Calculated properties

P-4m2 InGaSb2(112) [zincblende (110)] on P63/mmc MoTe2(0001) by r2SCAN+rVV10 with HSE06 band edges => ΔEv (film relative to the substrate) 0.687 eV, ΔEc (film relative to the substrate) -0.409 eV
rhombohedral GeSb2Te4(0001) on a tetragonal BaWO4(101) substrate by r2SCAN+rVV10 with HSE06 band edges => ΔEv (film relative to the substrate) 2.45 eV, ΔEc (film relative to the substrate) -3.54 eV